Calculated properties

As1 Bi1 Ca1 O6 (P312) | revTPSS | ΔH$_{f}$ -1.6 eV per atom
SnGeSe (P4/nmm) | PET-MAD-S 1.6 (machine-learned potential) | ΔH$_{f}$ 0.1 eV per atom
As4 Ge1 Si1 Zn2 (P1) | GGA-PBEsol | ΔH$_{f}$ -0.1 eV per atom
C1 Cr1 Ta1 Zr1 (P-6m2) | BEEF-vdW | ΔH$_{f}$ 0.0 eV per atom